Computed values

Task: estimate the rMGGAC result for BaCu2GeS3Se (P1, #1) (under biaxial strain of +2% in the (100) plane).
Answer: calculated smallest direct gap 1.137 eV

Task: estimate the DFT-PBEsol result for Cs2SnClBr5 (I4mm, #107).
Answer: lowest optical phonon at the zone centre (negative if imaginary) 28.21 cm⁻¹, mean electronic relative permittivity 3.517 and long-wavelength refractive index (mean over directions) 1.875

When unstrained HfO2 (phase not stated) is measured, the band gap is 5.8 eV.
Q: What does v2-sregTM give for tetragonal HfO2 (under biaxial strain of +3% in the (110) plane)?
A: The calculated band gap is 4.69 eV.

Q: What does DFT-r2SCAN give for NbAgCo3Ni (R3m) (+1.5% biaxial strain in the (0001) plane)?
A: The lattice constant a is 4.771 Å, the lattice constant c is 11.88 Å, the density is 9.285 g/cm³, the mean distance to the nearest neighbour is 2.510 Å, the shortest distance from Ni to its first shell of neighbours is 2.403 Å and the longest distance from Ni to its first shell of neighbours is 2.420 Å.

Task: estimate the vdW-DF-cx result for SrAg2GaSn (I4mm) (on the lattice of SrAg2GaGe).
Answer: density of states within about 0.2 eV of the Fermi level 0.388 states/eV per atom

Task: estimate the PET-OMat-S (machine-learned potential) result for CsYIn2I4Br2 (P1) (+2% uniaxial strain along [001], other dimensions held).
Answer: energy relative to the unstrained cell 0.753 meV/atom and uniaxial stress, positive in tension 0.243 GPa

Task: estimate the r²SCAN+rVV10 result for PtCuNi2 (P4/mmm).
Answer: density of states within about 0.4 eV of the Fermi level 1.016 states/eV per atom, spin polarisation near the Fermi level -52.02 %, largest spin moment on one atom 0.732 μB and energy of mixing from PtNi3 and PtCu3 in the Pm-3m structure 45.02 meV/atom

Task: estimate the DFT-r2SCAN result for gold gallium sulfide (AuGaS2) (P4_2/m, #84) (remark: doubtful).
Answer: hole mass (harmonic mean over directions) 1.088 m_e

Q: What does TM give for Sn5SSe3Te (R3m, #160)?
A: The calculated smallest direct gap is 0.274 eV.

Task: estimate the DFT-r2SCAN result for BaAu2 intermetallic (P6/mmm, #191) (remark: without LO-TO splitting).
Answer: top optical phonon 107 cm-1

Task: estimate the r²SCAN+rVV10 result for TaPd intermetallic (P4/nmm, #129) (under biaxial strain of -1.5% in the (001) plane) (remark: doubtful).
Answer: mean Fermi velocity 4.858 10⁵ m/s

Task: estimate the DFT-r2SCAN result for K2GeBr4 (C2/m, #12) (remark: without LO-TO splitting).
Answer: top optical phonon 149 cm-1

Task: estimate the DFT-PBEsol result for magnesium copper gallium germanide (Mg3CuGa3Ge2) (P-62m, #189).
Answer: bulk modulus 70 GPa

Q: What does DFT-r2SCAN give for Cd4MgS4Se (R3m, #160)?
A: The energy of formation is -0.97 eV/atom.

Task: estimate the DFT-HSE06 result for HgZnSeS (Cc, #9).
Answer: lowest optical phonon at the zone centre (negative if imaginary) 37.11 cm⁻¹

Task: estimate the PET-OMAD-S (machine-learned potential) result for CdHg4S2Se3 (R3m, #160) (remark: without LO-TO splitting).
Answer: top optical phonon 257 cm-1